Calculated properties

[rev-vdW-DF2] reaction RuCp2(g) + CH3OH(g) → Ru(s) + 2 CpH(g) + HCHO(g) (remark: this method missed its lab check, putting depositions too far uphill): reaction free energy ΔG(T = 200 °C, pi = 1 bar for each gas) = 0.18 eV, reaction free energy ΔG(T = 300 °C, pi = 1 bar for each gas) = -0.01 eV, reaction free energy ΔG(T = 400 °C, pi = 1 bar for each gas) = -0.19 eV
[r²SCAN on HSE06 geometries] cubic Y2O3 in Ia-3, Al on Y's site, charge +1, spin 1/2, on the Y site with 6 O at a mean 2.28 Å, about C1 symmetry, nucleus: O with 1 Al at 1.87 Å and 3 Y at 2.39 to 2.57 Å, 2.77 Å from the atom with the most spin (remark: in a test radical the isotropic part was over 25% off the all-electron value): ¹⁷O A_iso = -15.3 MHz, axial component of the ¹⁷O hyperfine tensor, (A∥ − A_iso)/2 = -18.2 MHz
[r²SCAN+rVV10 on rev-vdW-DF2 geometries] clean (001) surface of monoclinic ZrO2, ordered monolayer of the sulfonic acid C10H5F17O3S (R-SO3H → RSO3* + H*, R = 1H,1H,2H,2H-perfluorodecyl, H* on a surface anion) (remark: not checked against measurements; the surface may rebuild to a lower form; a small difference, which magnifies errors; at one density or more, includes a rearrangement of the surface): differential reaction energy per molecule from 1.86 to 2.48 molecules/nm² (negative = favorable) = -3.6 eV, differential reaction energy per molecule from 2.48 to 3.73 molecules/nm² (negative = favorable) = -3.8 eV
[rev-vdW-DF2] Mo(PF3)5(ads) on the mixed Mo–Si termination of tetragonal MoSi2(110): smallest bond length between Mo of the adsorbate and Si of the surface = 3.05 Å, smallest bond length between F of the adsorbate and Mo of the surface = 2.35 Å, max. Mo-P bond length (adsorbate) = 2.40 Å, max. F-P bond length (adsorbate) = 1.66 Å
[G0W0@ωB97X-D3(BJ)//ωB97X-D3(BJ)] gaseous GeCl2(OEt), name: dichloro(ethoxo)germanium (remark: not checked against measurements): IE of occupied level 19, numbered from the top with degenerate levels merged = 18.1 eV, IE of occupied level 20, numbered from the top with degenerate levels merged = 21.1 eV, IE of occupied level 21, numbered from the top with degenerate levels merged = 24.6 eV, IE of occupied level 22, numbered from the top with degenerate levels merged = 25.0 eV, IE of occupied level 23, numbered from the top with degenerate levels merged = 25.5 eV, IE of occupied level 24, numbered from the top with degenerate levels merged = 31.2 eV
[RPBE//rev-vdW-DF2] the reaction SiH4* → SiH3* + H* on Si-terminated NiSi2(111) precovered with 5.2 CH2CHCH2 per nm², 1.15 nm² cell (remark: the layer has a lower arrangement that the search missed; the surface itself rearranges; the search may have missed a lower arrangement of the layer; it binds differently on the clean surface): transition-state destabilisation relative to the clean surface, both energies referenced to the gas (positive = less stable) = 0.99 eV
[r2SCAN] amorphous InZnO_x (In/Zn = 1/3), O atom (bonded to 1 In and 3 Zn; 3.19 Å from the defect) at an O vacancy (charge +2; the missing O was bonded to 1 In and 3 Zn; nearest metals Zn at 2.3 Å, Zn at 2.3 Å, Zn at 2.5 Å, In at 2.5 Å and Zn at 3.1 Å) (remark: not checked against measurements; a learned potential made the glass; includes a lasting rearrangement of the glass; without the cell's charged background, about 0.2 eV higher per unit of positive charge; with the core hole its sign may differ): initial-state O 1s core-level shift (CLS) from the mean O binding energy in the defect-free film = 0.29 eV, O 1s BE shift (initial state only, same atom, defective minus pristine) = 0.12 eV
[r²SCAN on r²SCAN+rVV10 geometries] bare GaAs(110), surface As atom (bonded to Ga, and to F and Cl of the adsorbate; 2.0 Å above the adsorbate-free surface's top heavy atom) beside reacted ClF3 (split into Cl (on As), F (on As) and 2 × F (on Ga)), coverage 0.74 per nm² (remark: other products may be lower): Bader charge on As in the ground state = 1.01 e, As Bader charge (core-hole state, incl. hole charge) = 0.96 e
[r2SCAN] a regular Hf-O bond near the interface of HfO2 on Si(001), 1.7 Å into the amorphous HfO2 from interface 1, the upper (001) face of Si against HfO2, total charge 0, reaction: among the atoms of Hf-O + HF, a step that breaks Si-O, O-Hf, O-H and Hf-F and forms Si-F, O-H and O-Hf (remark: one path at one site in one model; a more direct path may be much lower; an end point may not be fully relaxed; not checked against measurements): ETS − E(site⁰) − E(HF, gas) = 1.55 eV
[PBEsol on HSE06 geometries] InGaZnO4 (indium gallium zinc oxide) in #10, W at the In position next to F at an interstitial site, Ga and Zn ordered in rows, charge +1, spin 1/2, on the In site with 6 O at a mean 2.19 Å, about Cs symmetry, nucleus: F with 2 In at 2.19 Å, 3 O at 2.21 to 2.46 Å and 1 Ga at 2.33 Å, part of the defect, 3.52 Å from the atom with the most spin (remark: sensitive to the k-mesh): integrated spin magnetization in the atom's Voronoi volume = -0.001 electrons
[HSE06 on r²SCAN geometries] amorphous In-Ga-Zn oxide (In:Ga:Zn = 10:1:1), In atom (bonded to 6 O; 3.75 Å from the defect) at interstitial H (charge +1; as a hydroxyl; nearest metals In at 2.8 Å, Zn at 2.8 Å, In at 2.9 Å, Ga at 3.4 Å and In at 3.7 Å) (remark: such values missed their lab check, which had only other elements; a learned potential made the glass; includes a lasting rearrangement of the glass): indium-115 quadrupolar coupling C_Q = -200 MHz
[r²SCAN ΔSCF on r²SCAN+rVV10 geometries] amorphous HfO2 surface with OH at an areal density of 6.7 nm⁻², Cl atom (bonded to Nb; Cl-Nb 2.32 Å; one of 3 alike) of intact adsorbed NbCl5, coverage 0.84 per nm² (remark: its lab check passed, but had no case like this; one small patch, and a learned potential made the glass; a bond of the surface opens): Cl 2p3/2 binding energy (referenced to the vacuum level of the adsorbate-free surface, calibrated to one measured line) = 202.74 eV
[PBEsol] Sc-doped orthorhombic Pbcn HfO2 with 6.25% of cation sites doped and charge-compensating O vacancies on 1.56% of O sites, clamped to the polar phase's (001) plane at -2% biaxial strain, in its own lowest orientation, one quasi-random Hf30Sc2O63 cell (remark: not checked against measurements): smallest of the three pseudocubic lattice parameters = 4.917 Å, middle pseudocubic lattice parameter = 5.117 Å, long-axis lattice parameter of the pseudocubic cell = 5.703 Å
[LDA] antipolar orthorhombic (Pbca) Hf0.75Zr0.25O2 with Ti on 6.25% of the cation sites, stress-free, one quasi-random Hf23Zr7Ti2O64 cell (remark: not checked against measurements): calculated bandgap energy (counting any defect levels) = 3.06 eV
[HSE06-D3(BJ)//r²SCAN+rVV10] α-AlF3(01-12) at its sixfold-coordinated site, reaction Al(acac)* + F* + Hacac(g) → Al(acac)2* + HF(g) at a top Al atom (originally bonded to 6 F), 1.92 nm² cell (remark: not checked against measurements; a state may be metastable): ΔE_uptake of the ligand = 0.11 eV
[RPBE on rescaled r²SCAN geometries] NbC (niobium carbide) in #225, B at an interstitial site, most stable site, B next to 3 C and 1 Nb, B taken from α-rhombohedral B (remark: not checked against measurements; the defect's cell may have distorted, which slightly raises its energy): solution energy E_sol excluding zero-point energy = 3.11 eV
[r²SCAN+rVV10] diamond(100)-2×1 with two H per dimer (one per atom) and an adsorbed HCl coverage of 3.0 nm⁻², 1.01 nm² cell (remark: a rebuilt layer, which a real surface needn't reach; this method missed its lab check on level shifts): shift of the vacuum level from the unmodified surface, relative to the potential deep in the slab = 0.73 eV
[RPBE//r²SCAN+rVV10] GaF3(01-12) surface with one added formula unit of GaF3, ligand transfer F* + HCl → Cl* + HF, which hands Cl to the added Ga atom (originally bonded to 6 F), 2.01 nm² cell (remark: not checked against measurements; a surface atom is also pulled from its site; the product has a lower form): E_rxn, isolated reactants to isolated products = -0.58 eV, energy to desorb the gaseous product = 0.69 eV
[HSE06 ΔSCF on r²SCAN+rVV10 geometries] AlN(10-10) surface with every topmost Al capped by one OH and every topmost N by one H, F atom (bonded to W; one of 5 alike) of intact adsorbed WF6, coverage 1.08 per nm² (remark: its lab check passed, but had no case like this; the surface is metastable, as it has a lower form; partly dissociated, with a bond stretched by over 18%; at best metastable, as a reacted form is lower; a bond of the surface opens): F 1s binding energy (referenced to the vacuum level of the adsorbate-free surface, calibrated to one measured line) = 690.43 eV
[HSE06 on r²SCAN geometries] amorphous InGaO_x (In/Ga = 2/1), Ga atom (bonded to 5 O; to 4 O without the defect; 3.45 Å from the defect) at interstitial H (charge -1; as H on metal; nearest metals Ga at 1.6 Å, In at 2.1 Å, In at 2.6 Å, In at 3.2 Å and In at 3.5 Å) (remark: such values missed their lab check; a learned potential made the glass; usually not the lowest form at this charge): gallium-71 quadrupolar coupling C_Q = -8.9 MHz
[r2SCAN] MoN (molybdenum nitride) in #62, interstitial Rh diffusion, axes b < c < a (remark: not checked against measurements; the perfect host can distort, which makes this less sure): migration energy along [010] = 1.81 eV, Em (3D) = 2.11 eV, solution energy at the highest saddle point, relative to bulk Rh = 9.41 eV
[LDA on r²SCAN+rVV10 geometries] shorted metal-ferroelectric-metal structure of Pca2_1 Hf0.5Zr0.5O2(001) with W(110) as top and bottom electrodes, 8 cation planes thick, ordered alloy, bcc W strained to fit the film, single domain, polarization counted from cubic fluorite, with Ge in place of all the outermost cations at its top interface, polarized away from the top interface (remark: not checked against measurements; an interface reacted): n-type Schottky barrier shift at the top interface with respect to the stoichiometric case = 1.12 eV
[HSE06-D3(BJ)//r²SCAN+rVV10] Si0.5Ge0.5(100)-2×1 with one H saturating the dangling bond of each dimer atom, etch step (*Si)SiH3 → *SiH + SiH2(g) (SiH2 leaving; once the site has reacted with 2 H2), at the Si that starts bonded to H at 1.48, H at 1.49, H at 1.49 and Si at 2.35 Å, whose 1.48 Å bond breaks, whose 2.35 Å bond breaks, 1.22 nm² cell (remark: r2SCAN+rVV10 missed its lab check on desorption; may include the relief of strain in an etched pit; one random arrangement of the alloy): ΔE for the reaction giving separated products = 2.91 eV
[r²SCAN+rVV10//rev-vdW-DF2] the reaction Si2H6* → 2 SiH3* on Ni/Si-terminated NiSi(010) (axes b < a < c) (remark: not checked against measurements; an adsorbate has partly split; a pose with a barely broken bond is lower): ΔE_rxn (species adsorbed separately) = -0.41 eV
[PBEsol ΔSCF on r²SCAN+rVV10 geometries] hydroxylated (111) surface of MgO with a bridging OH coverage of 13.1 nm⁻², surface Mg atom (bonded to 5 O, and to F of the adsorbate; 1.1 Å below the adsorbate-free surface's top heavy atom; Mg-O 2.01 to 2.12 Å, Mg-adsorbate F 1.98 Å; one of 2 alike) beside reacted WF6 (split into F5OW (with O from the slab, with no bond to the surface) and F (on Mg)), coverage 1.09 per nm² (remark: its lab check passed, but had no case like this; other products may be lower): ΔEB(Mg 2p3/2) relative to the substrate line = 0.05 eV
[RPBE//rev-vdW-DF2] elementary step Al(CH3)2(Cp)* -> Al(CH3)2* + (Cp)* on the Al/Ru-terminated RuAl(110) slab (remark: an adsorbate's ring lies on the surface, and has nearly left its metal; further bonds break past the saddle): energy barrier for the surface reaction from the adsorbed initial state = 0.38 eV
[ωB97M-V/SMD//B3LYP-D4 with no outer waters] [Mg(C6H6O7)(H2O)3](aq), octahedral, singlet, ligand bound by 1 alcohol OH and 2 carboxyl O, protonated at carboxyl O and coordinated alcohol O; ligand, in any protonation state: citrate: orbital energy of the HOMO = -10.028 eV, lowest unoccupied MO energy (orbital may be spatially diffuse) = 0.493 eV, continuum solvation free energy ΔG_solv = -304.5 kJ mol⁻¹, μ = 28.40 D
[r²SCAN+rVV10] a shorted capacitor of wurtzite Al0.67Sc0.33N (0001) on Mo(110) and under W(110), 8 cation planes thick, ordered alloy with zigzag chains of the rarer cation, bcc Mo and bcc W strained to fit the film, abrupt single-domain model, polarized away from the top interface, at the interface that the polarization points away from (remark: not checked against measurements): number of contacts from film Sc to electrode W, normalized by interface area = 15.7 per nm², shortest Sc(film)–W(electrode) distance = 2.70 Å, average length of interfacial contacts between Sc atoms of the film and W atoms of the electrode = 3.31 Å
[DD-PBE0] interstitial H in non-crystalline In-W oxide of metal ratio In:W = 5:1, 165-atom sample no. 2 (remark: a learned potential made the glass; the activation energy is too high, to judge by measurements on In-Ga-Zn oxides): long-range diffusion barrier relative to the most stable site, q = +1 = 1.71 eV
[binary-encounter-Bethe (BEB) theory on G0W0 levels//ωB97X-D3(BJ)] gaseous Si(NHMe), name: (methylamido)silicon (remark: not checked against measurements): σ_ion (total, electron impact, 50 eV) = 9.53 Å², σ_ion (total, electron impact, 70 eV) = 9.65 Å², σ_ion (total, electron impact, 100 eV) = 9.06 Å², σ_ion (total, electron impact, 200 eV) = 6.87 Å², σ_ion (total, electron impact, 500 eV) = 3.90 Å², σ_ion (total, electron impact, 1000 eV) = 2.33 Å²
[B3LYP-D4/C-PCM with 12 explicit outer waters] [Ge(C6H4NO2)(OH)5]²⁻ anion in water, octahedral, singlet, ligand bound by 1 carboxyl O; ligand, in any protonation state: picolinate: average Ge–O bond distance for coordinated carboxy groups = 2.053 Å, mean germanium–oxygen distance for coordinated OH⁻ = 1.896 Å, number of solute–outer water hydrogen bonds with the solute as donor = 4, nHB accepted from outer-shell waters = 10
[HISS] Ga vacancy (V_Ga) near the heterojunction of pseudomorphic In0.5Ga0.5As with InP(001), 5.2 Å into the In0.5Ga0.5As from interface 1, at a site bonded to 4 As (remark: one site in one model; a metastable level in HSE06; the same calculation in HSE06 missed its lab check): defect transition level (-2/-3) above EV of In0.5Ga0.5As = 0.70 eV